Simulation summary

[r2SCAN meta-GGA] Rh(111) under a methylated silica monolayer that faces it with 4 metal-bound oxygens per Si8O12 cell, low-k model surface (remark: not checked against measurements; an idealized interface; one of the cells came out magnetic): energy gained as the hydroxylated monolayer bonds to the metal and releases H2 (positive if favorable) = -0.063 J/m²